Simulation summary

Q: What does r²SCAN give for Na as an interstitial at the interface of SiO2 on Si(001), abrupt model (1.69×10¹⁴ per cm²) (remark: energies inside the insulator are largely the cost of charging the slab; a lone dopant may differ; an idealized interface; this method failed its lab check)?
A: The energy relative to the main interface site (as an interstitial, in the interior of Si) is 2.17 eV, the energy relative to the main interface site (as an interstitial, in the interface) is 0.00 eV and the energy relative to the main interface site (as an interstitial, in the interior of SiO2) is 0.84 eV.

Task: estimate the r²SCAN with HSE06 band edges result for a HfOs contact on 3C-SiC(110) (remark: this method failed its lab check).
Answer: electron barrier 0.18 eV and hole barrier 2.05 eV

Task: estimate the HSE06 + spin-orbit coupling result for the junction between Si1−xGex (x = 0.875) and Ge, pseudomorphic on Si0.25Ge0.75(001).
Answer: electron barrier from the first layer into the second -0.024 eV, hole barrier from the first layer into the second -0.128 eV, calculated first layer's gap 0.856 eV and calculated second layer's gap 0.704 eV

Task: estimate the r²SCAN+rVV10 result for Im-3m W(110) on P63/mmc SrIn2P2(0001).
Answer: shortest distance across 2.74 Å and interface dipole 0.38 eV

Task: estimate the r²SCAN+rVV10 result for hexagonal BaAl2O4(0001) with a cubic BaS(100) overlayer.
Answer: work of separation 1.35 J/m², shortest distance across 2.33 Å and interface dipole -0.94 eV

Task: estimate the r²SCAN+rVV10 with HSE06 band edges result for the 2D heterostructure WTeSe/ZrS2 (remark: this method failed a lab check: barrier for holes).
Answer: hole barrier from the lower sheet into the upper -1.490 eV

Task: estimate the a dielectric-dependent hybrid + spin-orbit coupling result for the junction between LaScO3 and PbZrxSn1−xO3 (x = 0.5), pseudomorphic on BaSnO3(001) (remark: this method failed a lab check: barrier for electrons).
Answer: electron barrier from the first layer into the second -2.071 eV

Task: estimate the r²SCAN+rVV10 result for R-3m CdCN2(01-12) on Pbca HfO2(010).
Answer: work of separation 1.03 J/m², shortest distance across 2.20 Å and interface dipole -0.78 eV

Task: estimate the r²SCAN result for ZrOs on 3C-SiC(001).
Answer: interface energy 1.65 J/m²

Q: What does r²SCAN with hybrid band edges give for the a-Zr0.9Er0.1O1.67N0.19/GaN insulator-semiconductor interface (remark: a learned potential made the glass; this method failed a lab check: barrier for electrons; 4f levels left out)?
A: The electron barrier is 0.881 eV.

Task: estimate the r²SCAN+rVV10 with dielectric-dependent hybrid r²SCAN band edges result for the tetragonal ZnSiAs2(110)/cubic GaAs(110) heterojunction (remark: not checked against measurements).
Answer: valence offset (film less substrate) -0.13 eV and conduction offset (film less substrate) 0.29 eV

Q: What does r²SCAN+rVV10 with HSE06 band edges give for tetragonal Mn3Ga(001) on rhombohedral MnTiO3(01-12) (remark: this method failed a lab check: a barrier's change between two metals on one substrate)?
A: The electron barrier is 1.15 eV and the hole barrier is 2.21 eV.

Task: estimate the a dielectric-dependent hybrid + spin-orbit coupling result for the junction between SrHfO3 and CaZrO3, pseudomorphic on LaAl0.25Sc0.75O3(001).
Answer: hole barrier from the first layer into the second -0.020 eV, calculated first layer's gap 6.311 eV and calculated second layer's gap 6.180 eV

Task: estimate the r²SCAN+rVV10 result for cubic SrTiO3(100) with a monoclinic As2Te3(100) overlayer.
Answer: work of separation 0.29 J/m², shortest distance across 2.98 Å and interface dipole -0.49 eV

Task: estimate the r²SCAN+rVV10 result for the tetragonal CdSnP2(100)/tetragonal MgSiAs2(001) heterojunction (remark: not checked against measurements).
Answer: valence offset (film less substrate) 0.01 eV and conduction offset (film less substrate) -0.60 eV

Task: estimate the a dielectric-dependent hybrid + spin-orbit coupling result for the junction between YGaxIn1−xO3 (x = 0.75) and SrxPb1−xTiO3 (x = 0.5), pseudomorphic on Sr0.5Pb0.5TiO3(001) (remark: this method failed a lab check: barrier for electrons).
Answer: electron barrier from the first layer into the second -1.920 eV

Q: What does r²SCAN+rVV10 with HSE06 band edges give for Pbca PdS2(001) on P21/c Ca3WO6(001)?
A: The valence offset (film less substrate) is 1.70 eV and the conduction offset (film less substrate) is -2.01 eV.

Q: What does r²SCAN give for Nb2Se3 on Si(110)?
A: The interface energy is 0.94 J/m².

Q: What does r²SCAN with HSE06 band edges give for Sc on GaAs(001) (remark: this method failed a lab check: a barrier's change between two contacts on one III–V crystal; this method failed a lab check: a barrier's change between two nitrides or other such compounds on Si or Ge)?
A: The electron barrier is -0.01 eV and the hole barrier is 1.23 eV.
When Sc on GaAs is measured, the Schottky barrier for electrons is 0.71 eV (film, 1e+16 carriers per cm³, MOCVD-grown GaAs, metal deposited in UHV, I-V).

Task: estimate the r²SCAN result for an Y3Au2 contact on Si(110).
Answer: interface energy -0.47 J/m²

Task: estimate the r²SCAN+rVV10 result for orthorhombic La3TaO7(001) with a tetragonal RuO2(100) overlayer.
Answer: shortest distance across 1.91 Å and interface dipole 0.28 eV

Task: estimate the r²SCAN+rVV10 result for cubic Ge(100) with a tetragonal Sn(110) overlayer (remark: this method failed a lab check: work of separation).
Answer: work of separation 1.38 J/m²

Task: estimate the r²SCAN+rVV10 result for tetragonal AlInAs2(112) [zincblende (110)] with a cubic ZnTe(110) overlayer, fit 2.
Answer: work of separation 1.23 J/m², shortest distance across 2.40 Å and interface dipole -0.01 eV

Q: What does r²SCAN give for CoAl on AlN(0001)?
A: The interface energy is 1.68 J/m².